Calculated properties

r²SCAN+rVV10 gives rutile TiO2 with 2 Al for Ti and 1 O vacancy in 8 formula units (lowest arrangement found, (110) film clamped to the lattice of IrO2, space group Cm) (remark: not checked against measurements) an average bond length dav of Al of 1.893 Å, a shortest Al–X bond (X = any bonded atom) of 1.814 Å, an ECoN(Al) of 5.4, a maximum Al displacement from the ideal position of 0.34 Å, an average bond length dav of Ti of 1.922 Å and a shortest Ti–X bond (X = any bonded atom) of 1.785 Å.
r²SCAN+rVV10 gives (La, Al) co-substituted perovskite SrTiO₃ (1 La on Sr sites and 1 Al on Ti sites per 4 formula units) (lowest arrangement found, (110) film at -2% biaxial strain, space group Pm) (remark: not checked against measurements; for one orientation of the dopants; its symmetry isn't settled) an average bond length dav of Al of 1.907 Å, a shortest Al–X bond (X = any bonded atom) of 1.886 Å, an ECoN(Al) of 6, a maximum Al displacement from the ideal position of 0.00 Å and a maximum O displacement from the ideal position of 0.25 Å.
r²SCAN+rVV10 gives perovskite SrTiO₃ with 1 Al and 1 Nb both substituting for Ti per 8 formula units (most stable of the arrangements considered, mechanically free, symmetry Pm) (remark: not checked against measurements) an average bond length dav of Al of 1.934 Å, a shortest Al–X bond (X = any bonded atom) of 1.932 Å, an ECoN(Al) of 6, a maximum Al displacement from the ideal position of 0.02 Å and a maximum O displacement from the ideal position of 0.28 Å.
r²SCAN+rVV10 gives anatase TiO2 with 2 Al for Ti and 1 O vacancy in 8 formula units (lowest arrangement found, (101) film at -2% biaxial strain, space group P-1) (remark: not checked against measurements; the anatase cell is partly reconstructed; functionals give different space groups; for one orientation of the dopants) an average bond length dav of Al of 1.821 Å, a shortest Al–X bond (X = any bonded atom) of 1.779 Å, an ECoN(Al) of 4.7, a maximum Al displacement from the ideal position of 0.27 Å, an average bond length dav of Ti of 1.930 Å and a shortest Ti–X bond (X = any bonded atom) of 1.782 Å.
r²SCAN+rVV10 gives the 180° domain wall on the (11-20) plane in wurtzite Al₀.₉₁₇Mg₀.₀₄₂Ti₀.₀₄₂N (inversion domain boundary of armchair type, one random atomic arrangement on 240 sites, no configurational averaging) an average bond length of Al in the domain interior of 1.892 Å, an average bond length of Mg in the domain interior of 2.032 Å, an average bond length of Ti in the domain interior of 1.919 Å, a mean bond distance around Al atoms at the domain wall of 1.885 Å, a mean bond distance around Mg atoms at the domain wall of 2.027 Å and a mean bond distance around Ti atoms at the domain wall of 1.916 Å.
r²SCAN+rVV10 predicts that oxygen-deficient Al-doped rutile TiO₂ (2 Ti-site Al and 1 O vacancy in 16 f.u.) (lowest-energy configuration found, (110) film under +1% biaxial strain, space group Cm) (remark: not checked against measurements; the rutile cell can't hold a distortion that may lower it; for one orientation of the dopants) has an average bond length dav of Al of 1.911 Å, a shortest Al–X bond (X = any bonded atom) of 1.871 Å, an ECoN(Al) of 5.9, a maximum Al displacement from the ideal position of 0.07 Å, an average bond length dav of Ti of 1.942 Å and a shortest Ti–X bond (X = any bonded atom) of 1.758 Å.
r²SCAN+rVV10 gives the 180° domain wall on the (11-20) plane in wurtzite Al₀.₉₅₈B₀.₀₄₂N (inversion domain boundary of armchair type, one random atomic arrangement on 240 sites, no configurational averaging) an average bond length of Al in the domain interior of 1.887 Å, an average bond length of B in the domain interior of 1.667 Å, a mean bond distance around Al atoms at the domain wall of 1.881 Å and a mean bond distance around B atoms at the domain wall of 1.659 Å.
r²SCAN+rVV10 predicts that oxygen-deficient Al-doped rutile TiO₂ (2 Ti-site Al and 1 O vacancy in 8 f.u.) (lowest arrangement found, (110) film strained 50% of the way to the lattice of RuO2, space group Cm) (remark: not checked against measurements) has an average bond length dav of Al of 1.881 Å, a shortest Al–X bond (X = any bonded atom) of 1.792 Å, an ECoN(Al) of 5.5, a maximum Al displacement from the ideal position of 0.30 Å, an average bond length dav of Ti of 1.933 Å and a shortest Ti–X bond (X = any bonded atom) of 1.763 Å.
r²SCAN+rVV10 predicts that Al-substituted rutile TiO₂ with interstitial hydrogen (8-f.u. supercell, 1 Al_Ti, 1 H_i) (lowest-energy config. found, fully strained (110) epi film on RuO₂, SG P1) (remark: not checked against measurements) has an average bond length dav of Al of 1.928 Å, a shortest Al–X bond (X = any bonded atom) of 1.881 Å, an ECoN(Al) of 5.9, a maximum Al displacement from the ideal position of 0.02 Å, an average bond length dav of Ti of 1.943 Å and a shortest Ti–X bond (X = any bonded atom) of 1.815 Å.
r²SCAN+rVV10 predicts that the 180° domain wall on (21-30) in wurtzite AlN (an IDB* with a kink every 2½ cells, whose step moves those kinks, at +4% biaxial strain across the polar axis) has an average bond length of Al in the domain interior of 1.927 Å, a mean bond distance around Al atoms at the domain wall of 1.924 Å and a mean Al bond length at the transition state for domain-wall motion of 1.931 Å.
r²SCAN+rVV10 predicts that the 180° domain wall on the (21-30) plane in wurtzite Al₀.₅₈₃Ga₀.₄₁₇N (kinked IDB*, kink spacing 2½ cells, migrating by kink motion, single random configuration of 216 sites) has an average bond length of Al in the domain interior of 1.892 Å, an average bond length of Ga in the domain interior of 1.942 Å, a mean bond distance around Al atoms at the domain wall of 1.886 Å and a mean bond distance around Ga atoms at the domain wall of 1.935 Å.
r²SCAN+rVV10 gives the 180° domain wall on the (21-30) plane in wurtzite Al₀.₉₅₄Sc₀.₀₄₆N (kinked IDB*, kink spacing 2½ cells, migrating by kink motion, single random configuration of 216 sites) an average bond length of Al in the domain interior of 1.892 Å, an average bond length of Sc in the domain interior of 2.053 Å, a mean bond distance around Al atoms at the domain wall of 1.887 Å and a mean bond distance around Sc atoms at the domain wall of 2.056 Å.
r²SCAN+rVV10 gives rutile TiO2 with 1 Al for Ti and 1 interstitial H in 8 formula units (lowest arrangement found, (101) film clamped to the lattice of IrO2, space group P1) (remark: not checked against measurements; for one orientation of the dopants) an average bond length dav of Al of 1.913 Å, a shortest Al–X bond (X = any bonded atom) of 1.889 Å, an ECoN(Al) of 6, a maximum Al displacement from the ideal position of 0.02 Å, an average bond length dav of Ti of 1.943 Å and a shortest Ti–X bond (X = any bonded atom) of 1.832 Å.
r²SCAN+rVV10 gives the 180° domain wall on the (10-10) plane in wurtzite Al₀.₅₀₀Mg₀.₂₅₀Si₀.₂₅₀N (IDB* zigzag inversion boundary, a single random decoration of 216 lattice sites) an average bond length of Al in the domain interior of 1.896 Å, an average bond length of Mg in the domain interior of 2.034 Å, an average bond length of Si in the domain interior of 1.783 Å, a mean bond distance around Al atoms at the domain wall of 1.887 Å, a mean bond distance around Mg atoms at the domain wall of 2.035 Å and a mean bond distance around Si atoms at the domain wall of 1.775 Å.
r²SCAN+rVV10 gives the 180° domain wall on the (11-20) plane in wurtzite Al₀.₇₅₀Sc₀.₂₅₀N (inversion domain boundary of armchair type, one random atomic arrangement on 240 sites, no configurational averaging) an average bond length of Al in the domain interior of 1.907 Å, an average bond length of Sc in the domain interior of 2.062 Å, a mean bond distance around Al atoms at the domain wall of 1.903 Å and a mean bond distance around Sc atoms at the domain wall of 2.058 Å.
r²SCAN+rVV10 gives the 180° domain wall on the (21-30) plane in wurtzite AlP (kinked IDB*, kink spacing 2½ cells, migrating by kink motion) an average bond length of Al in the domain interior of 2.368 Å, a mean bond distance around Al atoms at the domain wall of 2.362 Å and a mean Al bond length at the transition state for domain-wall motion of 2.357 Å.
r²SCAN+rVV10 gives the 180° domain wall on (10-10) in wurtzite Al0.741Zn0.130Hf0.130N (the zigzag inversion boundary IDB*, one random arrangement of 216 sites) an average bond length of Al in the domain interior of 1.900 Å, an average bond length of Zn in the domain interior of 2.042 Å, an average bond length of Hf in the domain interior of 2.049 Å, a mean bond distance around Al atoms at the domain wall of 1.895 Å, a mean bond distance around Zn atoms at the domain wall of 2.033 Å and a mean bond distance around Hf atoms at the domain wall of 2.073 Å.
r²SCAN+rVV10 predicts that the 180° domain wall on (11-20) in wurtzite Al0.583Sc0.417N (the armchair inversion boundary, one random arrangement of 240 sites) has an average bond length of Al in the domain interior of 1.915 Å, an average bond length of Sc in the domain interior of 2.096 Å, a mean bond distance around Al atoms at the domain wall of 1.912 Å and a mean bond distance around Sc atoms at the domain wall of 2.111 Å.
r²SCAN+rVV10 predicts that the 180° domain wall on (10-10) in wurtzite Al0.917Sc0.083N (the zigzag inversion boundary IDB*, one random arrangement of 216 sites) has an average bond length of Al in the domain interior of 1.895 Å, an average bond length of Sc in the domain interior of 2.054 Å, a mean bond distance around Al atoms at the domain wall of 1.889 Å and a mean bond distance around Sc atoms at the domain wall of 2.058 Å.
r²SCAN+rVV10 gives the 180° domain wall on the (10-10) plane in wurtzite Al₀.₅₈₃Y₀.₄₁₇N (IDB* zigzag inversion boundary, a single random decoration of 216 lattice sites) an average bond length of Al in the domain interior of 1.938 Å, an average bond length of Y in the domain interior of 2.277 Å, a mean bond distance around Al atoms at the domain wall of 1.929 Å and a mean bond distance around Y atoms at the domain wall of 2.269 Å.